Calculated properties

crystal; symmetry; system; method; remark; n-type PF_max (averaged over directions, model fitted to full electron-phonon matrix elements) [μW/(cm K²)]
BeAl2SiN4; I-42m, No. 121; -; a model fitted to full electron-phonon transport (PBEsol, on bands fitted to HSE06's); -; 22
2H-tungsten disulfide; -; carriers: both; a model fitted to full electron-phonon transport (PBEsol, on bands fitted to HSE06's, with spin-orbit coupling); -; 39
K3SmO3; Imma, No. 74; -; a model fitted to full electron-phonon transport (PBEsol, on bands fitted to HSE06's); -; 1.5
ordered Mg0.25Zn0.75Se; I-42m, No. 121; -; a model fitted to full electron-phonon transport (PBEsol, on bands fitted to HSE06's); -; 4.8
BaCeN2; P63/mmc, No. 194; -; a model fitted to full electron-phonon transport (PBEsol, on bands fitted to HSE06's); -; 12
O3-NaScO2; -; -; a model fitted to full electron-phonon transport (PBEsol, on bands fitted to HSE06's); not converged; 13
NaTbSe2; R-3m, No. 166; -; a model fitted to full electron-phonon transport (PBEsol, on bands fitted to HSE06's); not converged; 7.7
chalcopyrite zinc silicon arsenide; -; -; a model fitted to full electron-phonon transport (PBEsol, on bands fitted to HSE06's, with spin-orbit coupling); -; 32
AgCuGa2O4; P-6m2, No. 187; -; a model fitted to full electron-phonon transport (PBEsol, on bands fitted to HSE06's); -; 7.0
ordered BeSnAs1.5P0.5; C2, No. 5; -; a model fitted to full electron-phonon transport (PBEsol, on bands fitted to HSE06's, with spin-orbit coupling); -; 20
antifluorite magnesium silicide; -; -; a model fitted to full electron-phonon transport (PBEsol, on bands fitted to HSE06's); -; 27
LiBeP; P4/nmm, No. 129; -; a model fitted to full electron-phonon transport (PBEsol, on bands fitted to HSE06's); -; 7.3
zinc-blende MgSe; F-43m; -; a model fitted to full electron-phonon transport (PBEsol, on bands fitted to HSE06's); -; 3.4
SnS2 (tin disulfide); R-3m, No. 166; -; a model fitted to full electron-phonon transport (PBEsol, on bands fitted to HSE06's); not converged; 9.2
zinc-blende cadmium sulfide; -; -; a model fitted to full electron-phonon transport (PBEsol, on bands fitted to HSE06's); -; 4.0
ZnSnAsP; I212121, No. 24; -; a model fitted to full electron-phonon transport (PBEsol, on bands fitted to HSE06's); -; 28
Cd3Se2S; Cc; -; a model fitted to full electron-phonon transport (PBEsol, on bands fitted to HSE06's); -; 5.3